DFT results

When an O atom (in Cl2HOSi; bonded to H and Si; donating an H bond to O) of the adsorbed product of the step O-SiCl3* + H2O → O-SiCl2(OH)* + HCl (earlier: SiCl4 binds at O-H and loses Cl as HCl) on a-SiO$_2$ with OH coverage of 4.1 nm⁻² (surface concentration Γ = 0.69 nm⁻²) is calculated with HSE06 ΔSCF on r²SCAN+rVV10 geometries (remark: its lab check passed, but had no case like this; one small patch, and a learned potential made the glass; the surface is metastable, as it has a lower form; the product may have lower forms), the oxygen 1s ionisation energy referred to the adsorbate-free surface's vacuum level after calibration against a single measured line is 538.30 eV and the O 1s CLS relative to the substrate component is 0.13 eV.